Simulation summary

BaIn$_2$RuO$_6$ in Pnma, no. 62 was studied in r2SCAN meta-GGA, where its formation energy per atom equals -1.83 eV/atom.
Ni$_6$CuGa in P4/mmm, no. 123 was studied in r2SCAN meta-GGA, where its formation energy per atom equals -0.10 eV/atom.
Cs$_2$TlSb in Fm-3m, no. 225 was studied in r²SCAN+rVV10, where its formation energy per atom equals -0.24 eV/atom.
Mg$_3$Rh$_2$Sb$_4$ in P-3m1, no. 164 was studied in r²SCAN+rVV10, where its formation energy per atom equals -0.45 eV/atom.
Mn$_4$OsIrPd$_4$ in Amm2, no. 38 was studied in r2SCAN meta-GGA, where its formation energy per atom equals -0.17 eV/atom.
ZnIn$_2$GeN$_4$ in I-4, no. 82 was studied in r2SCAN meta-GGA, where its formation energy per atom equals -0.18 eV/atom.
InGeSi in P-3m1 was studied in r2SCAN meta-GGA, where its formation energy per atom equals 0.01 eV/atom.
AuSbO in P2$_1$/m, no. 11 (non-spin-polarized) was studied in r²SCAN+rVV10, where its formation energy per atom equals -0.76 eV/atom.
Sn2GeO4 in P21/c was studied in r²SCAN+rVV10, where its formation energy per atom equals -1.53 eV/atom.
In4AlN5 in P21 was studied in r2SCAN meta-GGA, where its formation energy per atom equals -0.39 eV/atom.
Within r2SCAN meta-GGA, FeGaB in R-3m, no. 166 is found to have a formation energy per atom of -0.10 eV/atom.
Within GGA-PBEsol, ScTi$_9$Te$_{12}$ in C2/m, no. 12 is found to have a formation energy per atom of -0.76 eV/atom.